Q: What does r²SCAN+SOC give for AuTa (Pmma)?
A: The E_f is -0.05 eV atom⁻¹.

Q: What does DFT-PBEsol give for GaPd₂Mg (Cmcm)?
A: The E_f is -0.71 eV atom⁻¹.

Q: What does r²SCAN+D3(BJ)+SOC give for ZrCu₂As₂ (P-3m1)?
A: The E_f is -0.59 eV atom⁻¹.

Q: What does rVV10 give for PSCl (P3m1)?
A: The E_f is -0.33 eV atom⁻¹.

Q: What does PET-OMat-S (machine-learned potential) give for HfCoNiSi3 (R3m)?
A: The E_f is -0.51 eV atom⁻¹.

Q: What does RPA@r²SCAN give for CrV₃B₂ (Fmm2)?
A: The E_f is -0.52 eV atom⁻¹.

Q: What does DFT-PBEsol give for SrPbNb2O8 (C2/m)?
A: The E_f is -2.27 eV atom⁻¹.

Q: What does LAK give for ZnCuAgSiSe₄ (I-4) (remark: doubtful: it includes the strain energy of another functional's geometry)?
A: The E_f is -0.48 eV atom⁻¹.

Q: What does DFT-PBEsol give for AlZr₂ (P-62m)?
A: The E_f is -0.24 eV atom⁻¹.

Q: What does r²SCAN+D3(BJ)-ATM+SOC give for CsYZnSe3 (Cmcm) (remark: doubtful: it includes the strain energy of another functional's geometry)?
A: The E_f is -1.67 eV atom⁻¹.

Task: estimate the DFT (LDA) result for In₂Pt₂Sr (I4/mmm).
Answer: E_f -0.70 eV atom⁻¹

Q: What does DFT (LDA) give for SnAlLa (P-6m2)?
A: The E_f is -0.65 eV atom⁻¹.